First-principles data

We ran HSE06 + SOC on free holes in LiSr3TaO6 (#167) and found that its peak τ-scaled power factor σS²/τ at 300 K is 15 ×10¹⁰ W/(m K² s), its peak τ-scaled power factor σS²/τ at 600 K is 23 ×10¹⁰ W/(m K² s) and its peak τ-scaled power factor σS²/τ at 900 K is 24 ×10¹⁰ W/(m K² s).